Simulation summary

BiSbO3 (P21/c, #14)
functional: GGA-PBEsol
V/N: 17.2 Å³/atom